Simulation summary

fluorinated wurtzite-phase ZnO(10-10) carrying 11.9 F/nm², surface Zn atom (bonded to O and 2 F, and to Cl of the adsorbate; 0.2 Å below the adsorbate-free surface's top heavy atom) beside intact adsorbed SiMe3Cl, coverage 0.75 per nm²
functional: r2SCAN+rVV10
remark: the surface is metastable, as it has a lower form; at best metastable, as a reacted form is lower; a bond of the surface opens
zinc–oxygen bond length: 1.88 Å
Zn-F bond length (min): 1.91 Å
largest bond length d(Zn–F): 1.94 Å
bond length between surface Zn and adsorbate Cl: 2.38 Å